Calculated properties

When an O atom (bonded to 2 In and 1 Ga; 3.10 Å from the defect) at an O vacancy (charge +2; the missing O was bonded to 1 In, 1 Ga and 2 Zn; nearest metals Zn at 1.6 Å, In at 2.3 Å, Zn at 2.3 Å, Ga at 2.7 Å and In at 3.4 Å) in a-InGaZnO₄ cooled at a rate of 270 × 10¹² K/s is calculated with LAK on r²SCAN geometries (remark: such values missed their lab check; a learned potential made the glass), the electric quadrupole coupling constant C_Q of the O-17 nucleus is 4.19 MHz.

When an O atom (bonded to 1 In and 2 Ga at 1.81 to 2.12 Å) in amorphous In-Ga oxide (In:Ga = 1:1) (defect-free, quenched sample 3) is calculated with LAK on r²SCAN geometries (remark: such values missed their lab check; a learned potential made the glass), the electric quadrupole coupling constant C_Q of the O-17 nucleus is 4.42 MHz.